First-principles data

Co<sub>3</sub>IrSe<sub>8</sub> [C2/m]
functional: r2SCAN+rVV10
principal EFG component V<sub>zz</sub> at the Ir site: 1.54 ×10²¹ V/m²
η<sub>Q</sub>(Ir): 0.68
magnitude of the Ir quadrupole coupling constant: 30.4 MHz
position of the highest-frequency peak in the iridium NQR spectrum: 16.4 MHz